Calculated properties

## isolated slab with 8 metal-atom layers built from bulk ferroelectric Pca21 Hf₀.₅Zr₀.₅O₂ in the (011) orientation, polar axis c, Hf and Zr in alternate planes, at +3% biaxial strain, with 1 × (OH⁻ added on the positive face and H⁺ added on the negative face) per 40 Å² cell
r²SCAN+rVV10 results
remark: not checked against measurements
change from the bulk in the spacing between cation layers 7 and 8 (counted from the polarization's positive face): -13.0 %

## a free-standing (011) film of 8 cation layers cut from polar orthorhombic (Pca21) ZrO2, polar axis c, with 4 H2O taken up on each face and 1 × (H⁺ taken off on the positive face and H⁺ added on the negative face) per 38 Å² cell
r²SCAN+rVV10 results
remark: not checked against measurements
change from the bulk in the spacing between cation layers 7 and 8 (counted from the polarization's positive face): -3.9 %

## a free-standing (011) film of 8 cation layers cut from polar orthorhombic (Pca21) HfO2, polar axis c, 1×2 cell, with 1 × (OH⁻ added on the positive face and H⁺ added on the negative face) per 74 Å² cell
r²SCAN+rVV10 results
remark: not checked against measurements
change from the bulk in the spacing between cation layers 7 and 8 (counted from the polarization's positive face): -13.0 %